Calculated properties

SrGe(BO₃)₂ [R3̄] / HSE06 / calculated lowest direct bandgap 6.87 eV / calculated band gap in the presence of spin-orbit coupling 6.51 eV / crystal density 4.26 g/cm³ / energy relative to competing phases 26 meV atom⁻¹
C40 CrSi₂ [P6₂22] / HSE06 / calculated lowest direct bandgap 1.61 eV; vs experiment: smallest direct gap = 0.67 eV (optical absorption)
Ba6Ga2O8(O2) [I4/m] / HSE06 / calculated lowest direct bandgap 4.30 eV
AlAs / HSEsol / calculated lowest direct bandgap 2.90 eV / calculated band gap in the presence of spin-orbit coupling 1.89 eV / crystal density 3.75 g/cm³ / energy relative to competing phases -606 meV atom⁻¹; vs experiment: smallest direct gap = 3.02 eV (298 K, at zone centre), band gap = 2.17 eV (indirect, approximate), density = 3.76 g/cm³ (zincblende, calculated from lattice parameter)
BaSr₂AlO₄F [I4/mcm] / HSE06 / calculated lowest direct bandgap 6.21 eV
Th2O(PO4)2 [Cmce] / HSE06 / calculated lowest direct bandgap 6.95 eV
MgBe2N2 [P-3m1] / HSE06 / calculated lowest direct bandgap 6.56 eV
Li₂B₂S₅ [Cmcm] / HSE06 / calculated lowest direct bandgap 3.52 eV
Ag2ZnGeSeS3 [Cm] / HSE06 / calculated lowest direct bandgap 1.41 eV
two-layer pseudowollastonite (CaSiO₃) / HSE06 / calculated lowest direct bandgap 6.58 eV
Bi2Sn3Te6 [R-3m] / HSE06 / calculated lowest direct bandgap 0.56 eV
DyMg₂Cr₃S₈ [R3̄m] / HSE06 (remark: 4f levels left out) / calculated lowest direct bandgap 2.69 eV